{"formula": "cubic ZnSe", "case": "pair made of the Zn vacancy and an Al substitutional on Zn (V_Zn–Al_Zn), charge -1, atom: Se with 1 Al at 2.35 Å and 2 Zn at 2.44 Å, 2.4 Å from the defect", "xc": "HSE06 ΔSCF on r2SCAN geometries", "remark": "such values missed their lab check, which had only other elements", "binding-energy shift of the Se 3d photoemission peak from its position in the defect-free material [eV]": -0.56}